SevenNet-l3i5 (machine-learned potential) gives SrAu₂O₂ in I4₁/amd an energy of formation of -1.14 eV/atom.
r²SCAN predicts that BaAuZnGa2 in I-4m2 has an energy of formation of -0.48 eV/atom.
HSE06 predicts that La₂Ag₄ZnIn₃ in Amm2 (remark: doubtful: this method may have relaxed the cell to another structure than the given one) has an energy of formation of -0.35 eV/atom.
r2SCAN+D3(BJ) predicts that CuAgCdSnS₂Se₂ in P1 has an energy of formation of -0.47 eV/atom.
AM05 gives Mg₄CdO₅ in C2/m (remark: doubtful: it includes the strain energy of another functional's geometry) an energy of formation of -2.37 eV/atom.
PET-OMat-S (machine-learned potential) gives Sc2Al2BiSb in I4mm an energy of formation of -0.42 eV/atom.
r²SCAN predicts that Ni₂Cu₂Ge in P-3m1 has an energy of formation of 0.04 eV/atom.
MS0 predicts that CoAg₂SnTe₄ in I-42m (remark: not the ground state; doubtful: it includes the strain energy of another functional's geometry) has an energy of formation of -0.15 eV/atom.
r²SCAN gives Ag₂HgGeSe₂Te₂ in Fmm2 an energy of formation of -0.18 eV/atom.
HSE06+D3(BJ) gives Hf₂ZrSSe₅ in Cm an energy of formation of -1.59 eV/atom.
BLYP predicts that Rh₃Pt₃Au₂Zn₄ in I4/mmm (remark: doubtful: it includes the strain energy of another functional's geometry) has an energy of formation of -0.19 eV/atom.
r²SCAN gives HfZr2TaN4 in P3m1 an energy of formation of -1.70 eV/atom.
PBEsol predicts that Li₂InAlSe₂S₂ in C2 has an energy of formation of -1.03 eV/atom.
BLYP gives LiZrCu₄ in F-43m an energy of formation of -0.16 eV/atom.
PET-OMat-S (machine-learned potential) gives SiSe₂ (silicon diselenide) in P4₁2₁2 an energy of formation of -0.07 eV/atom. Experiment gives SiSe2 (phase not stated) a formation enthalpy of -177.6 kJ/mol (single crystal, 298.15 K, fluorine combustion calorimetry).
PBEsol predicts that MgZn₄Se₃Te₂ in Cm has an energy of formation of -0.65 eV/atom.
SCAN+rVV10 gives Nb₂Se in P4/nmm an energy of formation of -0.59 eV/atom.
LDA predicts that Hf₄Se₄Te₃S in P3m1 (remark: doubtful: it includes the strain energy of another functional's geometry) has an energy of formation of -1.15 eV/atom.
optB88-vdW predicts that ZnHfN₂ in I-42d (remark: doubtful: it includes the strain energy of another functional's geometry) has an energy of formation of -1.14 eV/atom.
PBEsol predicts that Cs₂KIrO₆ in Fm-3m has an energy of formation of -1.11 eV/atom.
PET-OMAD-S (machine-learned potential) predicts that Sr₂La₂Ag₂Se₃S₃ in Cm has an energy of formation of -1.52 eV/atom.
PET-OMat-S+D3(BJ) (machine-learned potential) predicts that InSBr (indium sulfide bromide) in P3m1 has an energy of formation of -0.88 eV/atom.
AM05 gives Ti2HfZn3 in P4/mmm (remark: doubtful: it includes the strain energy of another functional's geometry) an energy of formation of -0.20 eV/atom.
SCAN predicts that AgScSnO4 in I-4 (remark: doubtful: it includes the strain energy of another functional's geometry) has an energy of formation of -1.90 eV/atom.